rhombohedral SnCd$_{2}$Pb$_{2}$Se$_{5}$ [R$\bar{3}$m] was studied in HSE06, where its computed E$_{g}$^dir equals 0.936 eV.
Within HSE06, a trigonal AlGeO$_{3}$(10$\bar{1}$0) slab [P$\bar{3}$1m] (12.6 Å thick) is found to have a computed E$_{g}$^dir of 4.658 eV.